First-principles data

elementary step CHCF₂* + * → CCF₂* + H* on Ir(100)
functional: r²SCAN+rVV10//rev-vdW-DF2
remark: the same calculation in rev-vdW-DF2 missed its lab check; the saddle has no imaginary mode on a rigid slab
forward barrier Ea,fwd, referenced to the adsorbed reactant: 0.73 eV

reaction Ru(C2H5)Cp(CO)2* → Ru(cyclo[CCHCHCHCH])(C2H5)(CO)2* + H* on Ru(10-15) precovered with 4.1 C2H5 per nm², 1.69 nm² of surface per periodic cell
functional: RPBE//rev-vdW-DF2
remark: the barrier may be far too high, as the path may not begin at the reactant's lowest pose; the reactant is unbound in this method, so this means little
forward barrier Ea,fwd, referenced to the adsorbed reactant: 1.54 eV